DFT results

crystal  case  theory  remark  migration energy barrier for 3D percolation [eV]
ordered zinc-blende SiGe  F diffusing interstitially, charge state -1  RPA+ on r²SCAN's orbitals  not checked against measurements  0.93